Simulation summary

Crystal, Space group, Theory, Bulk modulus [GPa]
Ti4AlGeC2, P-6m2, PET-OMat-S (machine-learned potential), 143
Ta6Sn2As, P-62m, PET-MAD-S 1.6 (machine-learned potential), 159
ScAuCd, P4/mmm, r2SCAN meta-GGA, 97
SrPd2CdAl, I-4m2, r2SCAN meta-GGA, 75
MgHgSn2As4, I-4, DFT (PBEsol), 53
RuZn, Pm-3m, SevenNet-l3i5 (machine-learned potential), 168
CsGeBiBr6, P312, HISS, 11
MnCr4Al, F-43m, PET-OMat-S (machine-learned potential), 182